Simulation summary

formula; symmetry; method; result
MgAu2In; P2/m; r2SCAN; "electrons per atom (filled shells, Au 5d) 9.7; band centre from the Fermi level (filled shells, Au 5d) -5.01 eV; electrons per atom (filled shells, In 5s) 1.4; band centre from the Fermi level (filled shells, In 5s) -5.53 eV; electrons per atom (filled shells, In 5p) 2.4; band centre from the Fermi level (filled shells, In 5p) -3.95 eV"
Tl2AgSrCl5; Cmc21, #36; r2SCAN+rVV10; calculated least direct gap with spin-orbit coupling 3.29 eV
CaSn4; Imma; r2SCAN; "absorption of a small sphere in water (400 to 700 nm) 9.8 μm²/μm³; absorption of a small sphere in water (700 to 1350 nm) 2.2 μm²/μm³"
Th5AsS4; Immm, #71; r2SCAN; "electrons per atom (filled shells, Th 6d) 2.7; electrons per atom (filled shells, Th 5f) 0.6; band centre from the Fermi level (filled shells, Th 5f) -1.98 eV; electrons per atom (filled shells, As 4s) 1.3; band centre from the Fermi level (filled shells, As 4s) -11.20 eV; electrons per atom (filled shells, As 4p) 3.5"
La2PdAu3Ge4; P4mm, #99; r2SCAN; "mean Bader basin volume (La) 22.2 Å³; mean Bader basin volume (Pd) 20.6 Å³; mean Bader basin volume (Au) 23.3 Å³; mean Bader basin volume (Ge) 17.9 Å³"
C10H12IN3O6S; P21/m, #11; r2SCAN+rVV10; "field gradient Vzz (S) -1.06 ×10²¹ V/m²; field gradient's asymmetry (S) 0.54; quadrupole coupling size (S) 1.79 MHz; highest NQR line (S) 0.936 MHz; field gradient Vzz (I) 113 ×10²¹ V/m²; field gradient's asymmetry (I) 0.15"
PdCuGa5; C2/c, #15; r2SCAN; "colour CIELAB (L*) 88; colour CIELAB (a*) 1; colour CIELAB (b*) 0.00; colour CIELAB (C*) 1"
BaSrH4; P4/mmm, #123; r2SCAN; mean electron effective mass 0.55 electron masses
Bi2MnFeO6; P1, #1; r2SCAN+U; "elastic constant (C11) 226 GPa; elastic constant (C12) 63.1 GPa; elastic constant (C13) 89.0 GPa; elastic constant (C22) 187 GPa; elastic constant (C23) 77.8 GPa; elastic constant (C33) 115 GPa"
La2Pt3ZnSi4; P-4m2, #115; r2SCAN; calculated band gap 0.0 eV
Mg6Pd10Ag; P-31m, #162; r2SCAN; "reflectance (450 nm) 53 %; reflectance (550 nm) 58 %; reflectance (633 nm) 61 %; reflectance (650 nm) 62 %"
Sr2GaSi; P21/m, #11; r2SCAN; "states at the Fermi level per eV per atom of its element (Sr 4d) 0.47; states at the Fermi level per eV per atom of its element (Ga 4s) 0.010; states at the Fermi level per eV per atom of its element (Ga 4p) 0.73; states at the Fermi level per eV per atom of its element (Si 3p) 0.29"
Y4RuIr3; P4/mmm, #123; r2SCAN; "mean Bader basin volume (Y) 13.8 Å³; mean Bader basin volume (Ru) 24.5 Å³; mean Bader basin volume (Ir) 26.3 Å³"
CrRu; Cmmm; r2SCAN; "quadrupole coupling size (Ru) 23.9 MHz; highest NQR line (Ru) 7.10 MHz"
Ga27As25N2; P1, #1; r2SCAN; "electrons per atom (filled shells, Ga 4s) 1.0; band centre from the valence band top (filled shells, Ga 4s) -7.06 eV; electrons per atom (filled shells, Ga 4p) 1.7; band centre from the valence band top (filled shells, Ga 4p) -4.21 eV; electrons per atom (filled shells, As 4s) 1.4; band centre from the valence band top (filled shells, As 4s) -11.02 eV"
SbBO3; C2/c; r2SCAN+rVV10; "electrons per atom (filled shells, O 2p) 5.0; band centre from the valence band top (filled shells, O 2p) -3.44 eV"
Sc15C19; P4/mnc, #128; r2SCAN; volume 12 Å³ per atom
AgGe5Te6; C2/m, #12; r2SCAN+rVV10; "unscreened plasma energy of free electrons 3.70 eV; least unscreened plasma energy over polarisations 3.37 eV; lowest plasmon 5.84 eV; plasmonic quality −ε1/ε2 at 633 nm 0.27; sunlight absorbed by an opaque piece 30 %; daylight through a 10 nm film 9 %"
C16H14N2NiO5; P-1; HSE06; calculated band gap 3.5 eV
Au2ReCl8; P-1, #2; r2SCAN+rVV10; calculated band gap 0.0 eV
Sr2CeN2Cl2; I4/mmm, #139; r2SCAN; "nearest neighbours (Ce–N) 2.25 Å; nearest neighbours (Sr–N) 2.81 Å; nearest neighbours (Ce–Cl) 2.88 Å"
Ca2CuAuN; P21/m, #11; r2SCAN; states at the Fermi level 0.48 per eV per atom
Ba2FeTeO6; I4/mmm; HSE06; calculated band gap 1.7 eV
SrPd4Ag2; I4/mmm, #139; r2SCAN; "field gradient Vzz (Sr) -0.29 ×10²¹ V/m²; field gradient's asymmetry (Sr) 0.00; quadrupole coupling size (Sr) 2.11 MHz; highest NQR line (Sr) 0.352 MHz; field gradient Vzz (Pd) 4.92 ×10²¹ V/m²; field gradient's asymmetry (Pd) 0.81"